DFT results

bare TiN(100) compared with a-Si$_{3}$N$_{4}$ terminated by 4.3 NH$_{2}$ and 4.3 NH groups per nm², initial uptake of trihydrido(trimethylamine)aluminium with no inhibitor, precursor at 10 Pa | transition-state theory on optB88-vdW//r2SCAN+rVV10 (no better than guessing on published processes) (remark: r2SCAN+rVV10 missed its lab check on sticking probabilities; first steps on ideal surfaces, not a film's selectivity; one patch of a glass that a learned potential made; the slab has a lower form; this approach missed its lab check on selectivity; uptake on TiN(100) may be too high) | log10 of the uptake rate on TiN(100) over that on Si3N4 (150 °C) 0.0 | log10 of the uptake rate on TiN(100) over that on Si3N4 (250 °C) 0.0